Computed values

- a-Ga-Zn-O (cation ratio Ga:Zn = 5:1), Ga atom (bonded to 4 O; 2.33 Å from the defect) at interstitial H (charge -1; as a hydroxyl; nearest metals Ga at 2.3 Å, Ga at 2.4 Å, Ga at 2.4 Å, Zn at 2.7 Å and Ga at 3.1 Å): LAK on r2SCAN geometries (remark: such values missed their lab check; a learned potential made the glass; metals trap two of the electrons; includes a lasting rearrangement of the glass; the sign means little, as η is near 1) gallium-71 quadrupolar coupling C_Q -37.5 MHz
- a-Ga-Zn-O (cation ratio Ga:Zn = 1:5), Ga atom (bonded to 4 O at 1.80 to 1.90 Å), sample 6, generated by quenching, no defect introduced: HSE06 on r2SCAN geometries (remark: such values missed their lab check; a learned potential made the glass) gallium-71 quadrupolar coupling C_Q 19.2 MHz
- amorphous phase of In-Ga-Zn-O with 1:2:1 cation stoichiometry, Ga atom (bonded to 4 O at 1.81 to 1.86 Å), sample 5, generated by quenching, no defect introduced: HSE06 on r2SCAN geometries (remark: such values missed their lab check; a learned potential made the glass) gallium-71 quadrupolar coupling C_Q -11.0 MHz
- amorphous In-Ga oxide (In:Ga = 2:1), Ga atom (bonded to 5 O; 2.29 Å from the defect) at an O vacancy (charge 0; the missing O was bonded to 2 In and 2 Ga; nearest metals In at 1.8 Å, Ga at 1.8 Å, In at 2.1 Å, Ga at 2.3 Å and Ga at 3.7 Å): r²SCAN (remark: such values missed their lab check; a learned potential made the glass) gallium-71 quadrupolar coupling C_Q 16.7 MHz, asymmetry parameter η of the electric field gradient tensor 0.85
- amorphous Ga2O3, Ga atom (bonded to 4 O; 3.84 Å from the defect) at an O vacancy with one H 2.5 Å away (charge -1; as H on metal; the missing O was bonded to 3 Ga; the metals nearest to the vacant site are Ga at 1.1 Å, Ga at 1.6 Å, Ga at 2.5 Å, Ga at 3.1 Å and Ga at 3.4 Å): LAK on r2SCAN geometries (remark: such values missed their lab check; a learned potential made the glass; metals trap two of the electrons) gallium-71 quadrupolar coupling C_Q -11.8 MHz
- amorphous phase of In-Ga-Zn-O with 1:3:6 cation stoichiometry, Ga atom (bonded to 4 O; 2.96 Å from the defect) at an O vacancy (charge +2; the missing O was bonded to 1 Ga and 3 Zn; nearest metals Zn at 2.0 Å, Zn at 2.5 Å, Zn at 2.8 Å, Zn at 2.8 Å and Ga at 3.0 Å): r²SCAN (remark: such values missed their lab check; a learned potential made the glass; includes a lasting rearrangement of the glass) gallium-71 quadrupolar coupling C_Q -13.5 MHz, asymmetry parameter η of the electric field gradient tensor 0.39
- amorphous phase of In-Ga-Zn-O with 1:4:1 cation stoichiometry, Ga atom (with a share of the trapped electrons; neighbours O at 1.87, 1.89 and 1.90 Å; nearest metal Ga at 2.59 Å; 1.54 Å from the defect) at an O vacancy (charge 0; the missing O was bonded to 2 Ga and 1 Zn; nearest metals Ga at 1.5 Å, Ga at 1.6 Å, Zn at 2.2 Å, Zn at 3.6 Å and Zn at 3.6 Å): LAK on r2SCAN geometries (remark: such values missed their lab check; a learned potential made the glass) gallium-71 quadrupolar coupling C_Q 19.8 MHz, asymmetry parameter η of the electric field gradient tensor 0.69
- a-Ga-Zn-O (cation ratio Ga:Zn = 1:2), Ga atom (bonded to 4 O; 3.58 Å from the defect) at interstitial H (charge -1; as a hydroxyl; nearest metals Ga at 2.5 Å, Zn at 2.6 Å, Zn at 2.7 Å, Zn at 2.8 Å and Ga at 2.8 Å): r²SCAN (remark: such values missed their lab check; a learned potential made the glass; metals trap two of the electrons, and in HSE06 such forms are almost never as stable as charge +1) gallium-71 quadrupolar coupling C_Q 13.0 MHz, asymmetry parameter η of the electric field gradient tensor 0.48
- a-In-Ga-O (cation ratio In:Ga = 1:2), Ga atom (bonded to 5 O at 1.85 to 2.06 Å) (the lower in coupling of 2 such), sample 5, generated by quenching, no defect introduced: r²SCAN (remark: such values missed their lab check; a learned potential made the glass) gallium-71 quadrupolar coupling C_Q -21.3 MHz, asymmetry parameter η of the electric field gradient tensor 0.33
- amorphous phase of In-Ga-Zn-O with 5:1:3 cation stoichiometry, Ga atom (bonded to 4 O; 3.17 Å from the defect) at interstitial H (charge -1; as H on metal; nearest metals In at 2.0 Å, In at 2.0 Å, Zn at 2.6 Å, Zn at 3.0 Å and Ga at 3.2 Å): r²SCAN (remark: such values missed their lab check; a learned potential made the glass; usually not the lowest form at this charge) gallium-71 quadrupolar coupling C_Q 22.9 MHz, asymmetry parameter η of the electric field gradient tensor 0.53
- a-Ga-Zn-O (cation ratio Ga:Zn = 2:1), Ga atom (bonded to 4 O at 1.81 to 1.86 Å), sample 6, generated by quenching, no defect introduced: r²SCAN (remark: such values missed their lab check; a learned potential made the glass) gallium-71 quadrupolar coupling C_Q 18.6 MHz, asymmetry parameter η of the electric field gradient tensor 0.46
- a-In-Ga-O (cation ratio In:Ga = 1:5), Ga atom (bonded to 4 O; 3.23 Å from the defect) at an O vacancy holding one H (charge -1; as H on metal; the missing O was bonded to 1 In and 2 Ga; nearest metals Ga at 1.4 Å, Ga at 1.6 Å, In at 2.4 Å, Ga at 2.9 Å and Ga at 3.4 Å): HSE06 on r2SCAN geometries (remark: such values missed their lab check; a learned potential made the glass; metals trap two of the electrons, and in HSE06 such forms are almost never as stable as charge +1) gallium-71 quadrupolar coupling C_Q -14.7 MHz